First-principles data

amorphous SiO2 with a surface OH concentration of 4.1 per nm², reaction O-H* + O-WF5* → (O)2WF4* + HF (later ligand exchange; following O-H* + WF6 → O-WF5* + HF; the grafted W is bonded to one O of the surface), 1.45 nm² simulation cell / transition-state theory on HSE06-D3(BJ)//r2SCAN+rVV10 (remark: r2SCAN+rVV10 missed its lab check on barriers; one patch of a glass that a learned potential made) / log10 of the rate coefficient for crossing the barrier, in s⁻¹, at 100 °C: -2.7 / log10 of the rate coefficient for crossing the barrier, in s⁻¹, at 200 °C: 0.1 / log10 of the rate coefficient for crossing the barrier, in s⁻¹, at 300 °C: 1.9 / log10 of the rate coefficient for crossing the barrier, in s⁻¹, at 400 °C: 3.1
otherwise H-covered 2×1 Si(001) under an in-plane strain of −1.5%, reaction Cl* + H* → HCl(g) (recombinative desorption) with one atom from each of two neighbouring top atoms that aren't dimerised (SiH-Cl and SiH-H), 2.29 nm² simulation cell / transition-state theory on ωB97M-V//r2SCAN+rVV10 (remark: r2SCAN+rVV10 missed its lab check on barriers; a lower path may exist) / log10 of the rate coefficient for crossing the barrier, in s⁻¹, at 400 °C: -4.1 / log10 of the rate coefficient for crossing the barrier, in s⁻¹, at 600 °C: -0.1 / log10 of the rate coefficient for crossing the barrier, in s⁻¹, at 800 °C: 2.3 / log10 of the rate coefficient for crossing the barrier, in s⁻¹, at 1000 °C: 4.0
otherwise clean Si(001)-2×1, with its top layer of Ge, reaction BCl* → B* + Cl* (decomposition of an adsorbed fragment; the group's Cl moves to a surface Ge atom that is three or more bonds from its site) bridging neighbouring atoms of two dimers in one row (Ge and Ge), 2.36 nm² cell / transition-state theory on HSE06-D3(BJ)//r2SCAN+rVV10 (remark: r2SCAN+rVV10 missed its lab check on barriers; the surface rearranged as it relaxed) / log10 of the rate coefficient for crossing the barrier, in s⁻¹, at 400 °C: 2.5 / log10 of the rate coefficient for crossing the barrier, in s⁻¹, at 600 °C: 4.9 / log10 of the rate coefficient for crossing the barrier, in s⁻¹, at 800 °C: 6.5 / log10 of the rate coefficient for crossing the barrier, in s⁻¹, at 1000 °C: 7.5